Computed values

Calculations on Sr on Hf's site next to Ta on Hf's site in HfZrO4 (Pc) (polar orthorhombic phase, Hf and Zr in alternate (001) planes, charge 0, spin 1/2, about C1 symmetry, nucleus: Zr with 7 O at 2.01 to 2.33 Å, 2.1 Å from the atom with the most spin) with DD-PBE0 on HSE06 geometries (remark: this charge is never the stable one) yield a quadrupole interaction constant eQV_zz/h for zirconium-91 of -16.4 MHz and a N↑ − N↓ in the atom's Voronoi cell of -0.012 electrons.